{"compound": "tetragonal CdCu2Sc3", "space_group": "No. 123", "method": "r2SCAN+SOC", "electronic density of states near the Fermi level (within about 0.2 eV) [states/eV per atom]": 0.636}
{"compound": "trigonal Fe2Ni", "space_group": "No. 164", "method": "DFT (PBEsol)", "electronic density of states near the Fermi level (within about 0.2 eV) [states/eV per atom]": 1.324, "average Fermi velocity [10⁵ m/s]": 2.551, "largest on-site spin moment [μ_B]": 2.405}
{"compound": "monoclinic AgAuBr5", "space_group": "No. 12", "system": "under biaxial strain of -1.6% in the (100) plane", "method": "rev-vdW-DF2", "electronic density of states near the Fermi level (within about 0.2 eV) [states/eV per atom]": 0.355, "energy relative to the unstrained structure [meV per atom]": 2.701, "direction-averaged in-plane stress σip (positive for tension) [GPa]": -0.859}
{"compound": "trigonal H3IPb2", "space_group": "No. 164", "method": "revTPSS", "electronic density of states near the Fermi level (within about 0.2 eV) [states/eV per atom]": 0.029}
{"compound": "TiFe2Al", "space_group": "P4/mmm", "system": "-2.25% biaxial strain in the (100) plane, other dimensions held", "method": "DFT (PBEsol)", "electronic density of states near the Fermi level (within about 0.2 eV) [states/eV per atom]": 1.119, "average Fermi velocity [10⁵ m/s]": 2.052, "spin polarization near the Fermi level [%]": -34.30, "largest on-site spin moment [μ_B]": 0.262, "energy relative to the unstrained structure [meV per atom]": 18.68, "direction-averaged in-plane stress σip (positive for tension) [GPa]": -11.69}
{"compound": "Co3N", "space_group": "P6322", "method": "r2SCAN meta-GGA", "electronic density of states near the Fermi level (within about 0.2 eV) [states/eV per atom]": 0.934, "spin polarization near the Fermi level [%]": -68.93, "largest on-site spin moment [μ_B]": 1.313}
{"compound": "Sn2Pb5Si", "space_group": "Pmm2", "method": "DFT-LDA", "electronic density of states near the Fermi level (within about 0.2 eV) [states/eV per atom]": 0.233}
{"compound": "Gd3Ni3AlGa2", "space_group": "Amm2", "method": "DFT (PBEsol)", "electronic density of states near the Fermi level (within about 0.2 eV) [states/eV per atom]": 0.788, "spin polarization near the Fermi level [%]": -0.96, "largest on-site spin moment [μ_B]": 6.812}
{"compound": "MgYPd", "space_group": "P-62m", "method": "MS1", "electronic density of states near the Fermi level (within about 0.2 eV) [states/eV per atom]": 0.770}
{"compound": "cubic Co3V", "space_group": "No. 221", "method": "DFT (PBEsol)", "electronic density of states near the Fermi level (within about 0.2 eV) [states/eV per atom]": 0.867, "average Fermi velocity [10⁵ m/s]": 2.780}
{"compound": "tetragonal Cu8Sn", "space_group": "No. 139", "method": "DFT (PBEsol)", "electronic density of states near the Fermi level (within about 0.2 eV) [states/eV per atom]": 0.298, "Hill-averaged shear modulus GH [GPa]": 46.10, "Young's modulus (Voigt–Reuss–Hill average) [GPa]": 125.5, "elastic constant C11 [GPa]": 233.2, "elastic constant C12 [GPa]": 85.68, "elastic constant C13 [GPa]": 131.3}
{"compound": "Sn2PtTe6", "space_group": "P-3m1", "system": "-3.6% biaxial strain in the (10-10) plane, other dimensions held", "method": "r2SCAN+rVV10", "electronic density of states near the Fermi level (within about 0.2 eV) [states/eV per atom]": 0.402, "direction-averaged in-plane stress σip (positive for tension) [GPa]": -3.604}